Computed values

DFT (PBE) gives orthorhombic Ag3Sb [No. 25] an electronic DOS in a window of about ±0.4 eV centered on the Fermi energy of 0.306 states/eV per atom. DFT-LDA predicts that the point defect P_N (next to 3 Hf and 3 Zr) in trigonal HfZr2CN2 [No. 156] (P doping level: 25%) has an electronic DOS in a window of about ±0.4 eV centered on the Fermi energy of 0.290 states/eV per atom. DFT (PBEsol) gives an orthorhombic ordered HgS0.5Se0.5(110) slab [No. 26] (7.4 Å thick layer) a specific surface energy of 0.17 J/m². DFT (PBEsol) gives a sheet of NbSnS4 [P2/m] (1 layer) an electronic DOS in a window of about ±0.2 eV centered on the Fermi energy of 0.448 states/eV per atom. DFT (PBE) gives the point defect In_Ge (site 6 of 8) in trigonal Ge2Si [No. 156] (In doping level: 12.5%) (remark: doubtful) a total magnetization of the cell of 0.143 μ_B and a maximum site-projected spin moment of 0.036 μ_B. r2SCAN meta-GGA predicts that the point defect Ga_Si in cubic trimolybdenum silicide (Mo3Si) [No. 225] (1/8 substitution) has an a-axis length of 6.189 Å, an avg. dopant–NN distance (8 neighbors) of 2.705 Å and a volume change per atom of 0.562 %. DFT (PBE) gives the (110) surface of rock-salt MnO [Fm-3m] (9.4 Å film) (remark: not the ground state) a calculated VBM–CBM gap of 0.00 eV. Experimentally, bulk MnO (Fm-3m) has a band gap of 3.7 eV. DFT (PBE) predicts that the point defect V_Zn⁰ in cubic ZnPb [No. 221] (32-site supercell) has an avg. 1NN radial relaxation around the defect (+ outward, − inward) of -0.012 Å and a largest displacement of a host atom of 0.057 Å. LAK predicts that a neutral C vacancy in Ti2HfCN2 [P-3m1] (24-atom cell, from the pure elements) (remark: doubtful: it includes the strain energy of another functional's geometry) has an energy of formation of 1.60 eV. DFT-LDA gives the (100) surface of TiSi [Cmmm] (10.8 Å film) (remark: doubtful: it includes the strain energy of another functional's geometry) a specific surface energy of 1.94 J/m². GFN1-xTB (tight binding) gives trigonal CSi3 [No. 156] a volume per atom of 16.3 Å³/atom. DFT-LDA predicts that an orthorhombic Fe2CoNi(110) slab [No. 47] (7.9 Å thick layer) has an average nearest-neighbor distance of 2.394 Å, a slab thickness between the outermost nuclei of 5.953 Å and a separation of the closest pair of atoms of 2.383 Å. HSE03 gives a 2D form of rhombohedral Hf2N2ClBr [No. 160] (thickness of 3 layers) a calculated minimum direct band gap of 2.777 eV. PET-OMat-S (machine-learned potential) predicts that an orthorhombic Ag2NiSn(100) slab [No. 31] (4.6 Å thick layer) has a specific surface energy of 0.66 J/m². SevenNet-0+D3(BJ) (machine-learned potential) predicts that triclinic TaNbO5 [No. 1] has an E_form of -2.65 eV/atom. DFT (PBEsol) gives the point defect Sc_Zr (site 2 of 2) in monoclinic Zr3MoC4 [No. 12] (Sc doping level: 8.33%) an electronic DOS in a window of about ±0.4 eV centered on the Fermi energy of 0.317 states/eV per atom. r2SCAN meta-GGA gives the (111) surface plane of germanium (Ge) (slab thickness 9.9 Å, H-passivated) a valence band maximum below the vacuum level of 4.65 eV. rev-vdW-DF2 gives the point defect V_Nb⁰ in hexagonal NbMoSe4 [No. 187] (24-site supercell) an avg. 1NN radial relaxation around the defect (+ outward, − inward) of 0.007 Å and a largest displacement of a host atom of 0.075 Å. AM05 predicts that I substituting for S (next to 2 Mo and 1 Re) in MoReS2Te2 [Imm2] (1 in 8) has an electronic DOS in a window of about ±0.4 eV centered on the Fermi energy of 0.396 states/eV per atom. r2SCAN+rVV10 predicts that a 2D form of rhombohedral antimony(III) telluride (Sb2Te3) [No. 166] (thickness of 2 layers) has a valence band maximum below the vacuum level of 4.75 eV. HSE06 hybrid DFT gives a 2D form of monoclinic In3GaTe2Se2 [No. 8] (1 monolayer) (remark: doubtful) a CBM depth below vacuum of 4.07 eV. PBE+SOC predicts that MnP-type palladium monogermanide [No. 62] has an electronic DOS in a window of about ±0.4 eV centered on the Fermi energy of 0.293 states/eV per atom. DFT (PBE) gives monoclinic ZrGaH3 [No. 15] an electronic DOS in a window of about ±0.4 eV centered on the Fermi energy of 0.206 states/eV per atom. r2SCAN meta-GGA gives triclinic Cd12S10TeSe [No. 1] a ρ of 4.905 g/cm³, an average nearest-neighbor distance of 2.562 Å, an a-axis length of 8.061 Å, a lattice parameter b of 8.445 Å, a c-axis lattice parameter of 10.88 Å and an average nearest-neighbor distance around Se (CN = 4) of 2.637 Å.